According to DFT (PBEsol), a NiPt(10$\bar{1}$0) slab (space group No. 166) (slab thickness = 3.8 Å) has a net magnetic moment μ of 0.51 μ_B/atom.